We ran hybrid DFT (HSE06) on ordered Sn0.5Si0.5 (space group F-43m) (temperature: 300) and found that its κ_L,c (300 K, BTE, HSE06) is 88.12 W/mK and its increase in lattice thermal conductivity on isotopic purification at 300 K (HSE06) is 31.7 %.

When Sb2OSeS (space group C2/m) is calculated with HSE06+D3, the formation enthalpy is -0.62 eV/atom.

When Mg3NiO4 (space group I4/mmm) is calculated with r²SCAN+U+rVV10, the rigidity modulus is 131 GPa and the Young modulus is 316 GPa.

When In2Mg2PdRu (space group P42/nnm) is calculated with DFT (r2SCAN), the average volume per atom is 20.7 Å3/atom.

We ran Boltzmann equation in PET-MAD, on a structure that the potential relaxed and DFT didn't on Bi2CdCs4 (space group R-3m) (temperature: 300) and found that its relative weight of the Wigner coherence term in κ_lat at 300 K (BTE with an ML interatomic potential) is 22.50 %, its four-phonon scattering fraction for heat-carrying phonons at 300 K (BTE, MLIP) is 38.5 %, its Λ at κ_cum/κ_L = 0.5 (MLP-based phonon BTE, 300 K) is 5.2 nm, its a-axis lattice thermal conductivity at 300 K (BTE, machine-learned potential) is 0.26 W/mK, its κ_lat along the b axis at 300 K from the phonon Boltzmann equation with a machine-learned potential is 0.26 W/mK and its MLIP-based BTE lattice thermal conductivity along c at 300 K is 0.22 W/mK.

When Ba4Ga12Ge4P6Zn (space group I-43m) (temperature: 300) is calculated with Boltzmann equation in r²SCAN, the mean fractional phonon linewidth at T = 300 K from r²SCAN Boltzmann transport calculations is 1.56 %.

When Zn7(CN2)6(OH)F (space group Imm2) is calculated with r²SCAN+rVV10, the volumetric mass density is 3.41 g cm⁻³, the energy relative to the most stable decomposition products is 30 meV/atom and the cohesive energy E_c is 4.73 eV/atom.

We ran DFT (r2SCAN) on the (210) facet of AuLiZn2 (space group Fm-3m) (remark: perhaps lowered by a distortion) and found that its specific surface energy is 1.11 J/m².

When Tm3YO6 (space group Ia-3) (temperature: 300) is calculated with DFT (r2SCAN), the r2SCAN BTE lattice thermal conductivity along c at 300 K is 13.18 W/mK.

We ran DFT-PBEsol on CaHfN3Zr (space group P3m1) and found that its volumetric mass density is 7.86 g cm⁻³, its energy relative to the most stable decomposition products is 2 meV/atom and its N(E_F) is 0.19 per eV per atom.

We ran DFT (r2SCAN) on NbO10ReSiZr (space group P42) and found that its average volume per atom is 13.2 Å3/atom.

We ran DFT (r2SCAN) on GaO3Tl (space group P63/mmc) and found that its magnetic moment is 0.00 μB/atom.

We ran DFT (r2SCAN) on F4InTb (space group Pmc21) and found that its average volume per atom is 16.1 Å3/atom.

We ran r²SCAN+rVV10, with independent particles on Hg3Mo8Se16 (space group R-3m) (gap: own, wavelength: 1550, height: 310) and found that its highest principal refractive index n_max (1550 nm) is 4.06.

When In4MgN5 (space group I-4) is calculated with r²SCAN+rVV10, the rigidity modulus is 40 GPa and the Young modulus is 110 GPa.

We ran DFT (r2SCAN) on Sr2CuAlO5 (space group Ima2) and found that its highest magnetic moment on any atom is 0.58 Bohr magnetons, its μ_0M is 0.00 T, its modulus of the electron spin polarization P(E_F) is 0.00 % and its energy advantage of parallel spin alignment over the best alternative arrangement is -28 meV per magnetic atom.